Calculated properties

| compound | symmetry | case | observed | functional | remark | result |
|---|---|---|---|---|---|---|
| β-silicon nitride (0001) | - | 4.4 Å film | Si3N4 (phase not stated): mean surface energy = 1.8 J/m² (clean powder) | PET-OMAD-S (machine-learned potential) | - | surface energy 2.96 J/m2 |
| TaCu (10-10) | R-3m | 4.0 Å film | - | ADP (force field) | - | surface energy 2.22 J/m2 |
| monoclinic gallium(III) sulfide (010) | - | 12.6 Å film | - | PBE0@PBE | - | ionization energy 7.52 eV |
| hexagonal-diamond germanium | P6₃/mmc | neutral vacancy, under +1.2% of biaxial strain in the (0001) plane, 36-atom cell, from the pure elements | Ge (Fd-3m): vacancy formation energy = 192.9 kJ/mol, or 1.999 eV | AM05 | doubtful: it includes the strain energy of another functional's geometry | formation energy 2.24 eV |
| GaAs (gallium arsenide) | - | (110) thin film, about 8 Å thick, with Sb for the outermost As | - | HSE06@PBE | - | calculated band gap 1.09 eV |
| NbWMo (010) | Fmm2 | 6.8 Å film | - | PBEsol | - | density of states within about 0.2 eV of the Fermi level 1.021 states/eV per atom |
| In₄Te₃S | - | nanosheet | - | r2SCAN | - | mean distance to the nearest neighbour 2.727 Å; height between the outermost atoms 5.665 Å; lattice constant a 4.229 Å; lattice constant b 7.295 Å; mean distance from Te to its 3 nearest neighbours 2.839 Å |
| NaCuSe | P4/nmm | - | - | PBE | - | calculated widest gap near the Fermi level 0.211 eV; calculated gap between filled and empty levels 0.211 eV |
| LaZn₂Pt₃ | Cmmm | - | - | r2SCAN | doubtful: it includes the strain energy of another functional's geometry | energy of mixing from LaZn5 and LaPt5 in the P6/mmm structure -231.9 meV/atom |
| Pt6Li6Zn2SnGe | Fmm2 | - | - | PET-OMat-S (machine-learned potential) | - | shear modulus (Hill average) 25.62 GPa; Young's modulus (Hill average) 71.01 GPa; highest zone-centre vibration of the computed cell 447.4 cm⁻¹; energy of mixing from Pt3Li3ZnSn and Pt3Li3ZnGe in the Pmm2 structure 0.551 meV/atom |
| WSSe | R3m | nanosheet, 4 layers | - | r2SCAN | doubtful | electron affinity 5.76 eV |
| SnMoSeS3 | Pm | - | - | LDA | - | density of states within about 0.4 eV of the Fermi level 0.321 states/eV per atom |